Simulation summary

When a 5-layer stack of BN in Ab Bc Ab Bc Ca stacking (sites lettered from the bottom, anions in capitals) is calculated with HSE06 on r2SCAN+rVV10 geometries (remark: not checked against measurements), the conduction band minimum relative to the vacuum above (at M) is -0.838 eV, the share of the conduction band minimum on layer 1 from the bottom is 0.00 %, the share of the conduction band minimum on layer 2 from the bottom is 9 %, the share of the conduction band minimum on layer 3 from the bottom is 22 %, the share of the conduction band minimum on layer 4 from the bottom is 37 % and the share of the conduction band minimum on layer 5 from the bottom is 31 %.